Simulation summary

| crystal | space group | theory | calculated largest eigenvalue gap in the neighborhood of the Fermi level [eV] | calculated occupied-unoccupied gap [eV] |
|---|---|---|---|---|
| Ga5AlAs2Sb4 | Pm | DFT (r2SCAN) | 0.235 | 0.235 |